- InAuSb2(11-20) surface (space group R3m), thickness t = 9.0 Å: PBE work function 4.66 eV
- B20 manganese silicide(001) surface (space group P213), thickness t = 8.9 Å: PBE work function 4.25 eV